Simulation summary

Re(0001) with 1.0 O per nm² on its terrace, etch step *ReO2 + *O → ReO3(g) (the Re is an adatom, and takes O from the terrace), 1.05 nm² cell
functional: transition-state theory on rev-vdW-DF2//r²SCAN+rVV10
remark: not checked against measurements; a higher saddle may lie on the way; the products lie above the transition state
log10 of the first-order rate constant k (s⁻¹) for crossing the barrier at 25 °C: -7.1
log10 of the first-order rate constant k (s⁻¹) for crossing the barrier at 250 °C: 1.6
log10 of the first-order rate constant k (s⁻¹) for crossing the barrier at 600 °C: 6.2

gaseous CH3C(O)CHC(CF2)OH
functional: ωB97M-V//ωB97X-D3(BJ)
remark: not checked against measurements
adiabatic electron affinity (AEA): 2.05 eV

the gas-phase dissociative ionization e⁻ + TiOCl → TiCl⁺ + O + 2 e⁻
functional: B2GP-PLYP-D3(BJ)//ωB97X-D3(BJ)
remark: not checked against measurements
thermodynamic energy threshold E_thr at 0 K: 14.12 eV

bare W(110), reaction Hhfac → hfac* + H* (by O-H scission; Hhfac = hexafluoroacetylacetone (enol)), 1.13 nm² cell
functional: rev-vdW-DF2//r²SCAN+rVV10
remark: not checked against measurements
ΔEr for forming the adsorbed products from the non-interacting reactants, with the surface annealed: -4.47 eV